DFT results

With HSE06, we obtain for K2TeBrCl5 in I4mm (-2.4% uniaxial strain along [100]) a calculated band gap of 3.15 eV.
With PBEsol+DMFT, we obtain for CuBi2PbO6 in R3 a calculated band gap of 0.83 eV.
With optB88-vdW, we obtain for SnPt3Te8 in C2/m a calculated band gap of 0.00 eV.
Calculations on Sc4PtNi2Al in R-3m (-1.5% biaxial strain in the (0001) plane) with PBEsol yield a calculated band gap of 0.00 eV.